First-principles data

crystal  space group  system  theory  remark  result
Lu2SnCl2  P-3m1  sheet, 1-layer  GAM  -  electronic DOS in a window of about ±0.2 eV centered on the Fermi energy 0.281 states/eV per atom
(100) Y3Sn7 surface  Cmmm  film thickness 6.5 Å  r²SCAN+rVV10  doubtful: the cells may differ in a second way, such as a distortion that only some of them made, so their differences needn't come from the stated change  electronic DOS in a window of about ±0.2 eV centered on the Fermi energy 0.651 states/eV per atom
(110) Pt4Ag surface  C2/m  film thickness 7.8 Å  TM  -  electronic DOS in a window of about ±0.2 eV centered on the Fermi energy 1.527 states/eV per atom
FeIr4Zn  -  (110) film, approximately 8 Å thick, with Co on the outermost Fe sites  DFT-LDA  -  electronic DOS in a window of about ±0.2 eV centered on the Fermi energy 1.238 states/eV per atom; spin polarisation near the Fermi level -1.76 %; maximum atom-resolved spin moment 2.158 μB